crystal & symmetry & system & functional & result \\
\hline
Co$_{2}$MnNi & P4mm & - & PET-OMat-S (machine-learned potential) & K$_{0}$ 108 GPa \\
SSeSn$_{2}$ & - & 2D sheet, +3.2% uniaxial strain in its plane, at right angles to a shortest lattice vector & PET-MAD-S 1.6 (machine-learned potential) & strain energy E$_{s}$ 1.346 meV/atom; in-plane uniaxial stress (+ tensile, − compressive) 0.505 N/m \\
dimagnesium silicate & P$\bar{3}$m1 & +1% uniaxial strain along [0001] & DFT-LDA & orientationally averaged effective hole mass (harmonic average) 3.365 m₀; strain energy E$_{s}$ 0.959 meV/atom; σ (uniaxial, tension positive) 3.306 GPa \\
Al$_{2}$BaHfO$_{6}$ & P4/mmm & at 5 GPa & DFT (PBEsol) & unit cell dimension a 3.703 Å; unit-cell edge length c 7.370 Å; calculated density 7.653 g/cc; average distance from each atom to its closest neighbor 1.977 Å; minimum first-shell distance around Ba 2.619 Å; maximum distance from Ba to its first-shell neighbors 2.816 Å \\